## Sr2ScRuO6 (Fm-3m)
HSE06 results
remark: not the ground state; without LO-TO splitting
top zone-centre optical mode: 849 1/cm

## Si5C2Ge3 (R3m), under 4 GPa pressure
r2SCAN results
remark: without LO-TO splitting
top zone-centre optical mode: 759 1/cm

## full-Heusler MnCo2Sn, (001) biaxial strain, ε∥ = +3%, ε⊥ = 0
PBEsol results
remark: without LO-TO splitting
top zone-centre optical mode: 221 1/cm

## CsCl-type TiCo
PET-OMat-S (machine-learned potential) results
remark: without LO-TO splitting
top zone-centre optical mode: 218 1/cm

## Mn3SnGe2 (P6/mmm)
r2SCAN results
remark: without LO-TO splitting
top zone-centre optical mode: 306 1/cm

## A15 Ti3Au
PBEsol results
remark: without LO-TO splitting
top zone-centre optical mode: 314 1/cm

## Zr4Mo4Al3Ga (Amm2)
r2SCAN results
remark: without LO-TO splitting
top zone-centre optical mode: 365 1/cm

## InGaO3 (Cmc21)
HSE06+D3(BJ) results
remark: without LO-TO splitting
top zone-centre optical mode: 742 1/cm

## MoN (P63/mmc), uniaxially strained by +1% along [0001], zero transverse strain
HSE06 results
remark: without LO-TO splitting
top zone-centre optical mode: 629 1/cm

## InGaSb2 (P3m1)
PET-MAD-S 1.6 (machine-learned potential) results
remark: without LO-TO splitting
top zone-centre optical mode: 216 1/cm

## La3Au3SbP2H3 (R3)
PBEsol results
remark: without LO-TO splitting
top zone-centre optical mode: 1192 1/cm

## ScTaO4 (C2/c), -3.6% equibiaxial strain in (001)
PBEsol results
remark: without LO-TO splitting
top zone-centre optical mode: 843 1/cm

## Ge5Si2C (Cmm2), under 12 GPa pressure
PBEsol results
remark: without LO-TO splitting
top zone-centre optical mode: 681 1/cm

## Mn2CoZn (P4mm), -0.75% biaxial strain in the (100) plane
PBEsol results
remark: doubtful; without LO-TO splitting
top zone-centre optical mode: 275 1/cm

## Ba2Li2CoO2Se2 (I4/mmm)
PBEsol results
remark: without LO-TO splitting
top zone-centre optical mode: 435 1/cm

## ZrNb2Si2C5 (R3m)
PET-OMat-S (machine-learned potential) results
remark: without LO-TO splitting
top zone-centre optical mode: 797 1/cm